{"compound": "YInSc2O6", "space_group": "R32", "system": "at 4 GPa", "method": "GGA-PBEsol", "calculated band gap [eV]": 2.26}
{"compound": "tantalum vanadium oxide (TaVO4)", "space_group": "P-421m, no. 113", "method": "LDA", "density of states within about 0.4 eV of the Fermi level [states/eV per atom]": 0.392, "spin polarisation near the Fermi level [%]": 76.77, "largest spin moment on one atom [μB]": 1.621}
{"compound": "hafnium zirconium nitride (Hf3ZrN4)", "space_group": "C2/m, no. 12", "system": "(010) in-plane biaxial strain of -3%", "method": "MACE-MPA-0 (machine-learned potential)", "energy relative to the unstrained cell [meV/atom]": 33.80, "mean in-plane stress, positive in tension [GPa]": -16.20}
{"compound": "tin bismuth tantalum oxide (Sn2BiTaO6)", "space_group": "Amm2, no. 38", "method": "MACE-MPA-0 (machine-learned potential)", "volume [Å³ per atom]": 17.6}